r²SCAN with a full core hole run on amorphous oxide of Ga and Zn in the atomic ratio 1:2, O atom (neighbours Ga at 1.85 Å (which has 4 O), Ga at 1.92 Å (4 O), Zn at 1.96 Å (4 O); 2.76 Å from the defect) at an O vacancy (charge 0; the missing O was bonded to 2 Ga and 1 Zn; nearest metals Zn at 1.5 Å, Ga at 1.9 Å, Ga at 2.4 Å, Zn at 3.2 Å and Zn at 3.4 Å) (remark: such values missed their lab check; a learned potential made the glass) finished: shift of the onset of the O K-edge absorption (relative to the same atom without the defect) = -0.25 eV, shift of the centroid of the O K-edge absorption (relative to the same atom without the defect) = -0.18 eV
r2SCAN meta-GGA run on amorphous In-Ga-Zn oxide (In:Ga:Zn = 2:3:1), Ga atom (bonded to 5 O; 3.59 Å from the defect) at an O vacancy (charge 0; the missing O was bonded to 1 In, 2 Ga and 1 Zn; nearest metals In at 1.6 Å, Ga at 1.7 Å, Ga at 2.3 Å, Zn at 2.8 Å and Ga at 3.4 Å) (remark: such values missed their lab check; a learned potential made the glass) finished: quadrupole coupling C_Q of ⁷¹Ga = 12.3 MHz, field-gradient asymmetry η = 0.79
PW6B95-D3(BJ)//ωB97X-D3(BJ) run on intermediate of the gas-phase ligand exchange Ta((CH3)3CN)(N(CH3)2)3 + SiH2Cl2 → TaH((CH3)3CN)(N(CH3)2)2 + SiHCl2N(CH3)2, on the singlet surface but off the reaction path, with the old bonds as well as the new (remark: not checked against measurements) finished: enthalpy at 298 K relative to the separated reactants = -40.8 kJ/mol
optB88-vdW//rev-vdW-DF2 run on CH3OH* decomposition into CH3* and OH* on the Mo(321) surface carrying 1.8 acac groups per nm², 1.67 nm² cell, acac: acetylacetonate (remark: not checked against measurements; the layer has a lower arrangement that the search missed) finished: reaction energy (each species adsorbed separately) = -2.22 eV
LC-ωPBE-D3(BJ)/SMD//B3LYP-D4 run on cleavage of the Si–O bond in Si(OH)3-OH by aqueous HF, plus 6 explicit H2O, etchant conc. 1 M, proceeding associatively (remark: this method missed its lab check) finished: Gibbs energy of the reactant complex relative to the separated reactants (25 °C) = 20.0 kJ/mol, Gibbs energy of the first transition state relative to the separated reactants (Si-F forms, 25 °C) = 62.5 kJ/mol, Gibbs energy of the first intermediate relative to the separated reactants (adduct, 25 °C) = 42.7 kJ/mol, Gibbs energy of the second intermediate relative to the separated reactants (adduct, 25 °C) = 26.8 kJ/mol, Gibbs energy of the third transition state relative to the separated reactants (Si-O breaks, 25 °C) = 33.5 kJ/mol, Gibbs energy of the product complex relative to the separated reactants (25 °C) = 3.7 kJ/mol
RPBE on r²SCAN geometries run on Ta2N (P-31m), rhodium impurity atoms dissolved, element-rich limits at μ_i = μ_i(pure element) or where a vacancy formation energy reaches zero, other compounds neglected (remark: the same calculation in r2SCAN missed its lab check) finished: equilibrium activation energy of diffusion by Ta vacancies, from its most stable site (Ta-rich) = 4.95 eV, equilibrium activation energy of diffusion by Ta vacancies, from its most stable site (N-rich) = 3.78 eV
PBEsol on HSE06 geometries run on diamond (C), Mg-Si pair (Mg_C–Si_C), charge +1, spin 1/2, about Cs symmetry, nucleus: Mg with 9 C at 1.82 to 2.12 Å and 1 Si at 2.23 Å, part of the defect, 1.85 Å from the atom with the most spin (remark: probably depends on the cell's size; the isotropic part lacks core polarization) finished: isotropic ²⁵Mg hyperfine coupling a = 0.28 MHz, axial ²⁵Mg hyperfine coupling b (A∥ = a + 2b) = -1.51 MHz
PBEsol ΔSCF on HSE06 geometries run on SiO2 with an underlying Si3N4 layer, Si atom (bonded to 1 O at 1.62 Å and 3 N at 1.75 to 1.77 Å; 3.6 Å from the defect's centre; 1.6 Å into the amorphous Si3N4 from the interface) at an N vacancy with added Cl (charge 0; 1.9 Å into the amorphous SiO2 from the interface) in a stack (remark: atoms' shifts narrowly missed their lab check; one small model of the interface; atoms move off their sites; the frozen core made Si's shifts 12% too large in test molecules) finished: core-level Si 2p binding-energy shift (relative to the mean line inside the amorphous Si3N4 without the defect) = 0.80 eV, initial-state part of the Si 2p shift (relative to the mean line inside the amorphous Si3N4 without the defect) = 0.67 eV, final-state (screening) part of the Si 2p shift (relative to the mean line inside the amorphous Si3N4 without the defect) = 0.13 eV